Calculated properties

[r2SCAN ΔSCF on r2SCAN+rVV10 geometries] bare (10-10) face of AlN, Cl atom (bonded to Si, and to Al of the surface) of intact adsorbed SiHCl3, areal coverage of 1.08 per square nanometer (remark: its lab check passed, but had no case like this; partly dissociated, with a bond stretched by over 18%; at best metastable, as a reacted form is lower): Cl 2p3/2 core-level binding energy (CLBE, from the surface's pre-adsorption vacuum level, aligned to one measured peak) = 204.25 eV
[PBEsol ΔSCF on r2SCAN+rVV10 geometries] bare Mo(110) surface, Cl atom (bonded to 3 Mo of the surface; one of 2 alike) of reacted AlMeCl2 (split into CH3Al (on Mo) and 2 × Cl (on Mo)), areal coverage of 0.89 per square nanometer (remark: its lab check passed, but had no case like this; other products may be lower): binding energy of the Cl 2p3/2 photoemission line (zero at the Fermi level, calibrated using one measured line) = 199.54 eV
[r2SCAN ΔSCF on r2SCAN+rVV10 geometries] Br/Si(100)-(2×1) (1 ML, one Br per dimer atom), Cl atom (in CH3AlCl; bonded to Al) of reacted AlMe2Cl (split into CH3AlBrCl (with Br from the slab, with no bond to the surface) and CH3 (on Si)), areal coverage of 0.85 per square nanometer (remark: its lab check passed, but had no case like this; other products may be lower): Cl 2p3/2 core-level binding energy (CLBE, from the surface's pre-adsorption vacuum level, aligned to one measured peak) = 204.01 eV
[HSE06 ΔSCF on r2SCAN+rVV10 geometries] am-HfO2 with a surface OH concentration of 6.7 per nm², Cl atom (in Cl2Hf; bonded to Hf, and to Hf of the surface) of the adsorbed product of the step O-H* + O-HfCl3* → (O)2HfCl2* + HCl (earlier: HfCl4 binds at O-H and loses Cl as HCl), areal coverage of 0.84 per square nanometer (remark: its lab check passed, but had no case like this; one small patch, and a learned potential made the glass; the product may have lower forms): Cl 2p3/2 core-level binding energy (CLBE, from the surface's pre-adsorption vacuum level, aligned to one measured peak) = 203.19 eV
[RPBE ΔSCF on r2SCAN+rVV10 geometries] bare TiN(100), Cl atom (bonded to Ti of the surface; one of 2 alike) of reacted SOCl2 (split into OS (on Ti) and 2 × Cl (on Ti)), coverage 0.86 per nm² (remark: its lab check passed, but had no case like this; other products may be lower): binding energy of the Cl 2p3/2 photoemission line (zero at the Fermi level, calibrated using one measured line) = 197.82 eV
[HSE06 ΔSCF] lanthanum-doped HfO2/SiO2 on (001) silicon, added Cl atom (bonded to 1 Si at 2.04 Å; 1.3 Å into the amorphous SiO2 from the Si/SiO2 interface at the channel's lower face) at a Si dangling bond (backed by two Si and one O) with added Cl (charge 0; 0.4 Å into the amorphous SiO2 from the Si/SiO2 interface at the channel's lower face) in a stack (remark: atoms' shifts narrowly missed their lab check; one small model of the interface): Cl 2p3/2 BE (vs. Si VBM, calibrated to one measured peak) = 198.56 eV
[r2SCAN ΔSCF on r2SCAN+rVV10 geometries] bare diamond(100), with symmetric dimers (2×1), Cl atom (in Cl3Si; bonded to Si; one of 3 alike) of reacted SiCl4 (split into Cl3Si (on C) and Cl (on C)), coverage 0.99 per nm² (remark: its lab check passed, but had no case like this; other products may be lower): Cl 2p3/2 core-level binding energy (CLBE, from the surface's pre-adsorption vacuum level, aligned to one measured peak) = 205.26 eV
[PBEsol ΔSCF on r2SCAN+rVV10 geometries] bare Ge(100), with buckled dimers (p(2×2)), Cl atom (in AlCl2; bonded to Al; one of 2 alike) of the adsorbed product of the step AlCl3 → AlCl2* + Cl*, coverage 0.78 per nm² (remark: its lab check passed, but had no case like this; the product may have lower forms): Cl 2p3/2 core-level binding energy (CLBE, from the surface's pre-adsorption vacuum level, aligned to one measured peak) = 203.16 eV
[r2SCAN ΔSCF on r2SCAN+rVV10 geometries] chlorinated rutile TiO2(110), with 2.6 terminal Cl and 2.6 bridging Cl per nm², surface Cl atom (bonded to Cl and Ti; 0.1 Å above the adsorbate-free surface's top heavy atom) beside reacted F2 (split into 2 × F (on Ti)), areal coverage of 0.87 per square nanometer (remark: its lab check passed, but had no case like this; other products may be lower; less sure, as electrons probably drifted into a level that the hole pulls down): Cl 2p3/2 core-level binding energy (CLBE, from the surface's pre-adsorption vacuum level, aligned to one measured peak) = 206.43 eV
[RPBE ΔSCF on r2SCAN+rVV10 geometries] bare W(110), Cl atom (bonded to Al, and to W of the surface; one of 2 alike) of intact adsorbed AlCl3, coverage 0.88 per nm² (remark: its lab check passed, but had no case like this; at best metastable, as a reacted form is lower): binding energy of the Cl 2p3/2 photoemission line (zero at the Fermi level, calibrated using one measured line) = 199.01 eV
[r2SCAN ΔSCF on r2SCAN+rVV10 geometries] bare wurtzite ZnO(10-10), Cl atom (bonded to Mo, and to Zn of the surface) of intact adsorbed MoO2Cl2, coverage 0.75 per nm² (remark: its lab check passed, but had no case like this; partly dissociated, with a bond stretched by over 18%; at best metastable, as a reacted form is lower): Cl 2p3/2 core-level binding energy (CLBE, from the surface's pre-adsorption vacuum level, aligned to one measured peak) = 204.02 eV
[r2SCAN ΔSCF on r2SCAN+rVV10 geometries] bare β-Si3N4(0001), Cl atom (in Cl4Si2; bonded to Si) of reacted Si2Cl6 (split into Cl4Si2 (on N and Si) and 2 × Cl (on Si)), coverage 0.67 per nm² (remark: its lab check passed, but had no case like this; the surface is metastable, as it has a lower form; other products may be lower): Cl 2p3/2 core-level binding energy (CLBE, from the surface's pre-adsorption vacuum level, aligned to one measured peak) = 205.61 eV